When an O atom (of a hydroxyl; neighbours Ga at 1.88 Å (which has 4 O), Zn at 2.06 Å (5 O); H at 0.992 Å; 0.99 Å from the defect) at interstitial H (charge +1; as a hydroxyl; nearest metals Zn at 2.3 Å, Ga at 2.4 Å, Zn at 2.8 Å, In at 3.0 Å and Ga at 3.1 Å) in amorphous InGaZnO4 is calculated with r²SCAN (remark: not checked against measurements; a learned potential made the glass; the structure isn't a minimum in HSE06; includes a lasting rearrangement of the glass; without the cell's charged background, about 0.2 eV higher per unit of positive charge; with the core hole its sign may differ), the initial-state O 1s core-level binding energy shift relative to the O average in the defect-free film is 1.09 eV and the O 1s binding energy shift without final-state effects, relative to the same atom in the absence of the defect is 1.56 eV.